{"formula": "NbTaN", "sg": "P31m", "case": "N-site C (site 2 of 2), 1 in 9", "xc": "DFT (r2SCAN)", "D(E) averaged from about 0.4 eV below to about 0.4 eV above E_F [states/eV per atom]": 0.345}